When Cu2HOI (Pnma) (at 4 GPa) is calculated with PBEsol, the distance from oxygen to the furthest atom in its first coordination sphere is 0.982 Å and the volume change is -11.37 %.
We ran PBE on Fe2Co2PtNi3 (Pmm2) (-2.4% uniaxial strain along [100]) and found that its magnetic moment per atom is 1.41 Bohr magnetons per atom.